Simulation summary

| crystal | symmetry | system | theory | remark | result |
|---|---|---|---|---|---|
| RuWO5 | Amm2, No. 38 | substitutional N impurity at the O site (NO) (next to 2 W), N doping level: 10% | GGA-PBEsol | - | density of states within about 0.4 eV of the Fermi energy 0.294 states/eV per atom |
| YTiZr2 | P3m1, No. 156 | substitutional Lu impurity at the Zr site (LuZr) (site 2 of 6), Lu doping level: 16.7% | GGA-PBEsol | - | density of states within about 0.4 eV of the Fermi energy 1.346 states/eV per atom |
| LiB3C3 | Amm2, No. 38 | substitutional N impurity at the C site (NC) (next to 2 B and 1 C), 1 out of 12 | GGA-PBEsol | - | density of states within about 0.4 eV of the Fermi energy 0.314 states/eV per atom |
| W2AlGaB2 | C2, No. 5 | - | r²SCAN | - | density of states within about 0.4 eV of the Fermi energy 0.196 states/eV per atom |
| ZrTa2Si6 | C222, No. 21 | neutral vacant Si site (VSi) (10-fold site), 36-atom host supercell | SCAN | - | density of states within about 0.4 eV of the Fermi energy 0.306 states/eV per atom |
| TiNbCN | R3m, No. 160 | - | GGA-PBE | - | density of states within about 0.4 eV of the Fermi energy 0.356 states/eV per atom |
| hcp Y | P63/mmc | - | revTPSS | - | density of states within about 0.4 eV of the Fermi energy 1.670 states/eV per atom |
| SnHgSeTe | Pm, No. 6 | substitutional Al impurity at the Hg site (AlHg) (next to 1 Se and 5 Te), doped at 1 in 8, biaxially strained by -1.6% in the (100) plane (tetragonal {100}) | rVV10 | - | density of states within about 0.4 eV of the Fermi energy 0.336 states/eV per atom |
| In3GaN3As | Pm, No. 6 | substitutional Cd impurity at the In site (CdIn) (next to 3 N), Cd doping level: 16.7% | r²SCAN | - | density of states within about 0.4 eV of the Fermi energy 0.086 states/eV per atom |
| Li4Na2HgPb | P4/mmm, No. 123 | - | r²SCAN | - | density of states within about 0.4 eV of the Fermi energy 0.374 states/eV per atom |
| TiMo3Al2C2 | P3m1, No. 156 | neutral Al-on-Mo antisite (AlMo) (site 2 of 3), 32-atom host supercell | GGA-PBEsol | - | density of states within about 0.4 eV of the Fermi energy 0.471 states/eV per atom |
| LiPtAl2 | Fm-3m | neutral Al-on-Li antisite, 32-atom cell | revTPSS | - | density of states within about 0.4 eV of the Fermi energy 0.207 states/eV per atom |
| SiC | Cm, No. 8 | substitutional B impurity at the C site (BC) (next to 2 C and 2 Si), 1 out of 15 | GGA-PBE | - | density of states within about 0.4 eV of the Fermi energy 0.076 states/eV per atom |
| Ba3SrCo4O12 | Pm, No. 6 | substitutional Fe impurity at the Co site (FeCo) (site 1 of 4), Fe doping level: 25% | LDA | - | density of states within about 0.4 eV of the Fermi energy 0.398 states/eV per atom; spin polarization near the Fermi level -53.80 %; M_tot per cell 5.055 μB; maximum spin magnetic moment on a single atom 1.882 μB |
| Hf2TiC3 | I4/mmm | neutral H interstitial, 30-atom cell | BLYP | - | density of states within about 0.4 eV of the Fermi energy 0.160 states/eV per atom |
| WNbS2Se2 | P3m1, No. 156 | neutral S-on-Se antisite (SSe) (next to 3 Nb), 24-atom host supercell | GGA-PBE | doubtful | density of states within about 0.4 eV of the Fermi energy 0.382 states/eV per atom |